Calculated properties

r²SCAN run on cubic BP, substitutional Nb on the B site (Nb_{B}) finished: Bader charge of the Nb atom (defect charge +2) = 1.40 e, Bader charge of the Nb atom (defect charge +1) = 1.28 e, Bader charge of the Nb atom (defect charge 0) = 1.09 e